Computed values

formula, space group, case, functional, remark, result
orthorhombic Al₂GaPAs₂, Imm2, under +4.5% shear between [100] and [001], GGA-PBEsol, without LO-TO splitting, maximum zone-center phonon frequency (no LO-TO splitting) 424 cm^-1
trigonal TaRe₃S₅Te₃, P3m1, -, HSE06+D3(BJ), -, calculated bandgap 0.00 eV
monoclinic K₂SrCd₂Te₄, C2/m, -, MACE-MPA-0+D3(BJ) (machine-learned potential), -, average volume per atom 35.3 Å^3/atom
orthorhombic Cu₂HgGeTe₄, Fmm2, -, r²SCAN, -, average volume per atom 28.7 Å^3/atom
monoclinic Ru₂CuAl₆, C2/m, uniaxial strain ε = -1.2% along [100], r²SCAN, -, average volume per atom 13.7 Å^3/atom
SiCl3, R-3, -1.6% biaxial strain in the (0001) plane, HSE06+BSE, -, binding energy E_bind of the lowest momentum-direct exciton 1.992 eV; lowest optically allowed excitonic transition energy 4.562 eV; n(589 nm) with excitonic effects 1.750
AlAsSe, P21/m, -, r2SCAN+D3(BJ), -, calculated bandgap 1.23 eV
tetragonal CaC₂ (calcium dicarbide), I4/mmm, "biaxial ε_∥ = -3.6%, (110) plane", GGA-PBEsol, -, perpendicular strain ε_⊥ along the (110) normal 1.244 %
trigonal Cu₂AuTe₆, P3̄1m, -, HISS+SOC, -, density of states N(E) averaged over approximately E_F ± 0.2 eV 0.409 states/eV per atom
rhombohedral PdPt₂Sb₂, R3̄m, -, DFT-LDA, -, density of states N(E) averaged over approximately E_F ± 0.2 eV 0.374 states/eV per atom
tetragonal Hf₃Ga₂, P4/mbm, "biaxial ε_∥ = +2%, (001) plane", r²SCAN, doubtful, E(ε) − E(0) 3.288 meV per atom
CoLa2C2, I4/mmm, -, AM05, -, net magnetic moment μ 0.00 μB/atom